DFT results

## C-decorated Σ9 (221)[1-10] symmetric tilt grain boundary in fcc Ir, 1.13 solutes per nm² of boundary
PBEsol results
remark: the same calculation in r2SCAN missed its lab check
impurity segregation energy at its preferred segregation site, relative to its preferred site in bulk iridium (negative if bound): -1.71 eV